| formula | symmetry | system | functional | remark | result |
|---|---|---|---|---|---|
| LaO₁₂Sc₄Y₃ | Pm | - | DFT (PBEsol) | - | enthalpy of mixing ΔH_mix from the Pnma end members LaScO₃ and YScO₃ 7.602 meV/atom |
| ordered Mg₀.₂₅Zn₀.₇₅O | Cm | (0 1 0) facet, 8.1 Å thick layer | RPBE+D3+U | doubtful: it includes the strain energy of another functional's geometry | E_surf 1.39 J/m^2 |
| GdS | Fm-3m | (110) surface, 3.9 Å film | DFT (PBEsol) | not the ground state | computed bandgap 0.00 eV |
| CoGe₂IrMn₂ | P6̄m2 | - | DFT (PBEsol) | - | compression modulus 175 GPa |
| NaBiSn2O6 | R3 | Ga substituting for Sn (site 2 of 2), 1 in 6 | DFT (PBEsol) | - | computed largest Eg near the Fermi energy 1.770 eV; computed occupied-unoccupied gap 0.000 eV |
| HfNb2MnP2 | Pmn21 | - | RPBE | doubtful: it includes the strain energy of another functional's geometry | ΔEf -0.69 eV per atom |
| ordered Sn₀.₅Si₀.₅S₂ | P4̄m2 | substitutional As impurity at the S site (next to 2 Si), 1-in-16 replacement | DFT-LDA | - | computed occupied-unoccupied gap 0.000 eV |
| 2H-S₂V | P6₃/mmc | two-dimensional crystal, 4 layers thick | PBE+D3(BJ) | - | WF 5.98 eV |
| ordered Sc₀.₄In₀.₄Al₀.₂N | C2/m | neutral vacant In site, supercell of 30 atoms | DFT (PBEsol) | doubtful: the moment doesn't fit the electron count, so bands are partly filled on this k-mesh | total magnetic moment per cell 0.821 Bohr magnetons; largest on-site spin moment 0.073 Bohr magnetons |
| Cd₂N₄WZn | Pc | - | DFT (PBE) | doubtful: it includes the strain energy of another functional's geometry | ΔEf -0.05 eV per atom |
| NbS₂ | - | neutral vacant S site in a sheet, 36-atom simulation cell, S-rich chemical potentials | DFT (r2SCAN) | - | formation enthalpy 1.66 eV |
| C₃NbTaTi | Imm2 | (0 1 0) facet, 6.7 Å thick layer | MACE-MPA-0 (machine-learned potential) | - | E_surf 2.00 J/m^2 |